First-principles data

* A15 Cr₃Pt, Mn replacing Pt (Mn_Pt), 1 in 8: LDA D(E) averaged from about 0.4 eV below to about 0.4 eV above E_F 1.350 states/eV per atom
* YInSe₃ in R3c: PET-MAD-S 1.6+D3(BJ) (machine-learned potential) cell volume per atom 27.1 Å³ per atom
* CoPtSe4, Al substituting for Co in a sheet, 1 in 6: HSE06 work function φ 6.11 eV
* La₃CSb in Pm3̄m, Y replacing La (Y_La), 1 in 24: PBEsol D(E) averaged from about 0.4 eV below to about 0.4 eV above E_F 0.711 states/eV per atom
* K6O2Se in P-31m, (11-20) surface, 13.8 Å film: HSE06 surface energy σ 0.26 J/m2
* Sr₂Pd₂Ga in Immm: r2SCAN ΔE_f -0.69 eV atom⁻¹
* CaLaPd₂As₂ in P3̄m1, neutral missing Pd atom (v_Pd), 24-atom cell, from the pure elements: r2SCAN+SOC energy of formation 1.06 eV
* Sn2WMo2S10 in Cm, sheet, 1 layer: rVV10 E_vac − E_VBM 6.11 eV
* IrRh₂Zn in I4̄m2, neutral missing Rh atom (v_Rh) (site 2 of 2), 32-atom cell: r2SCAN D(E) averaged from about 0.4 eV below to about 0.4 eV above E_F 0.862 states/eV per atom
* Sr2Ba3CaN2Sb2 in Fmmm: vdW-DF2 bulk modulus B 40 GPa
* ordered HfS₀.₅Se₁.₅, As replacing S (As_S) in a sheet, 12.5% As: LDA (remark: doubtful) work function φ 6.04 eV
* Sc4Au3In in R-3m, (11-20) surface, 9.6 Å film: r2SCAN+SOC (remark: doubtful: it includes the strain energy of another functional's geometry) surface energy σ 1.12 J/m2